Computed values

- SmTlSe₂ (R3̄m): HSE06 volume 30.4 Å³ per atom